Computed values

anhydrous calcium sulfate (space group P42nm, tetragonal), NM calculation
functional: DFT (r2SCAN)
D_calc: 2.35 g/cm3
atomisation energy per atom: 4.91 eV per atom
observed: CaSO4 (Cmcm): cohesive energy 2887.8 kJ/mol (298.15 K, enthalpy of atomisation at 298 K); CaSO4 (anhydrite, Cmcm): density 2.93 g/cm³ (pigment, specific gravity)

Rb2MgCrF6 (space group Cmc21)
functional: r2SCAN+U
D_calc: 4.22 g/cm3
energy relative to competing phases: 31 meV per atom

LuAuO2 (lutetium gold oxide) (space group P63/mmc, hexagonal)
functional: r2SCAN+rVV10
D_calc: 10.87 g/cm3
energy relative to competing phases: 86 meV per atom
atomisation energy per atom: 5.97 eV per atom

intermetallic GdZrAu2Ga2 (space group P-6m2, hexagonal)
functional: DFT (r2SCAN)
D_calc: 10.92 g/cm3
atomisation energy per atom: 4.47 eV per atom
N(E_F): 0.42 per eV per atom

mercury difluoride (space group Pnma, orthorhombic)
functional: DFT (r2SCAN)
D_calc: 10.19 g/cm3
energy relative to competing phases: 9 meV per atom
atomisation energy per atom: 2.35 eV per atom
observed: HgF2 (Fm-3m): cohesive energy 2.25 eV per atom (heats of formation)

KCuS (potassium copper sulfide) (space group Pnma, orthorhombic)
functional: DFT (PBE)
D_calc: 2.45 g/cm3
energy relative to competing phases: -37 meV per atom
atomisation energy per atom: 3.26 eV per atom

NaCaSbO3 (space group P63, hexagonal)
functional: DFT (PBE)
D_calc: 3.98 g/cm3
atomisation energy per atom: 4.39 eV per atom

Cu3Cd4ThO12 (copper cadmium thorium oxide) (space group Im-3, cubic)
functional: DFT (r2SCAN)
D_calc: 7.41 g/cm3
energy relative to competing phases: 307 meV per atom
atomisation energy per atom: 3.90 eV per atom
N(E_F): 0.39 per eV per atom

CuCrF6 (copper chromium fluoride) (space group R-3, rhombohedral)
functional: DFT (r2SCAN)
D_calc: 4.30 g/cm3
energy relative to competing phases: -38 meV per atom
atomisation energy per atom: 4.00 eV per atom

TaCoB (tantalum cobalt boride) (space group Pnma, orthorhombic), NM calculation
functional: DFT (r2SCAN)
D_calc: 12.91 g/cm3
atomisation energy per atom: 6.86 eV per atom
N(E_F): 0.707 per eV per atom

Ba2CdSb2 (space group Ibam)
functional: DFT (r2SCAN)
D_calc: 5.46 g/cm3
energy relative to competing phases: 8 meV per atom
atomisation energy per atom: 3.13 eV per atom

intermetallic BaAu4Al4 (space group I4/m, tetragonal), NM calculation
functional: DFT (r2SCAN)
D_calc: 8.98 g/cm3
atomisation energy per atom: 3.83 eV per atom
N(E_F): 0.297 per eV per atom

BaMnAs2 (space group P21/m)
functional: DFT (r2SCAN)
D_calc: 5.50 g/cm3
energy relative to competing phases: 22 meV per atom
atomisation energy per atom: 3.72 eV per atom
N(E_F): 0.05 per eV per atom

CsC8P (space group Pnma, orthorhombic)
functional: r2SCAN+rVV10
D_calc: 2.90 g/cm3
energy relative to competing phases: 91 meV per atom
atomisation energy per atom: 6.64 eV per atom

Fe3Co2 (space group R-3m)
functional: DFT (r2SCAN)
D_calc: 8.27 g/cm3
energy relative to competing phases: 33 meV per atom
atomisation energy per atom: 4.85 eV per atom
N(E_F): 0.42 per eV per atom

Fe12As5 (iron arsenide) (space group R32, rhombohedral)
functional: DFT (r2SCAN)
D_calc: 7.84 g/cm3
energy relative to competing phases: 72 meV per atom
atomisation energy per atom: 4.13 eV per atom
N(E_F): 0.45 per eV per atom

NaTl2LuF6 (space group C2/m)
functional: DFT (r2SCAN)
D_calc: 7.16 g/cm3
energy relative to competing phases: 13 meV per atom
atomisation energy per atom: 4.60 eV per atom

CaLuRu4Ge4 (calcium lutetium ruthenium germanide) (space group P4/mmm, tetragonal)
functional: DFT (r2SCAN)
D_calc: 8.55 g/cm3
energy relative to competing phases: 3 meV per atom
atomisation energy per atom: 5.31 eV per atom
N(E_F): 0.48 per eV per atom

(P4S4)(NH3)2 (space group P1, triclinic)
functional: r2SCAN+D4
D_calc: 1.79 g/cm3
energy relative to competing phases: 59 meV per atom

LuWN3 (lutetium tungsten nitride) (space group Pna21, orthorhombic)
functional: r2SCAN+rVV10
D_calc: 11.51 g/cm3
energy relative to competing phases: -55 meV per atom
atomisation energy per atom: 6.71 eV per atom

Rb3W2Br9 (rubidium tungsten bromide) (space group R3m, rhombohedral)
functional: r2SCAN+rVV10
D_calc: 5.20 g/cm3
energy relative to competing phases: 24 meV per atom
atomisation energy per atom: 3.52 eV per atom

PrZnH (space group P4/mmm)
functional: DFT (r2SCAN)
D_calc: 6.76 g/cm3
N(E_F): 0.328 per eV per atom

Y2PBr2 (space group P-3m1, trigonal)
functional: r2SCAN+rVV10
D_calc: 4.54 g/cm3
energy relative to competing phases: -86 meV per atom
atomisation energy per atom: 5.07 eV per atom
N(E_F): 0.25 per eV per atom

KBaTiNbO6 (space group R3m, rhombohedral)
functional: DFT (r2SCAN)
D_calc: 5.28 g/cm3
atomisation energy per atom: 6.19 eV per atom

intermetallic GdIr2Be2 (space group I4/mmm, tetragonal)
functional: DFT (r2SCAN)
D_calc: 12.30 g/cm3
energy relative to competing phases: 118 meV per atom
atomisation energy per atom: 5.76 eV per atom
N(E_F): 0.33 per eV per atom

BaTiSe3 (space group P63/mmc)
functional: DFT (PBE)
D_calc: 5.33 g/cm3
energy relative to competing phases: 11 meV per atom
atomisation energy per atom: 4.52 eV per atom
N(E_F): 0.303 per eV per atom

LiV4O8 (lithium vanadium oxide) (space group I-4m2, tetragonal), NM calculation
functional: DFT (r2SCAN)
D_calc: 4.17 g/cm3
atomisation energy per atom: 5.77 eV per atom
N(E_F): 0.753 per eV per atom

Ag2PbSe3 (silver lead selenide) (space group Cmc21, orthorhombic)
functional: r2SCAN+rVV10
D_calc: 6.43 g/cm3
energy relative to competing phases: 160 meV per atom
atomisation energy per atom: 3.06 eV per atom
N(E_F): 0.03 per eV per atom

AgRhS2 (space group R-3m)
functional: DFT (PBE)
D_calc: 5.79 g/cm3
energy relative to competing phases: -22 meV per atom
atomisation energy per atom: 3.96 eV per atom

TlBa2TaO6 (thallium barium tantalum oxide) (space group Fm-3m, cubic)
functional: DFT (r2SCAN)
D_calc: 8.37 g/cm3
energy relative to competing phases: -35 meV per atom
atomisation energy per atom: 5.77 eV per atom

KCuF4 (potassium copper fluoride) (space group Immm, orthorhombic)
functional: DFT (r2SCAN)
D_calc: 3.19 g/cm3
atomisation energy per atom: 3.56 eV per atom

MnRhF6 (manganese rhodium fluoride) (space group P-1, triclinic)
functional: r2SCAN+U
D_calc: 4.70 g/cm3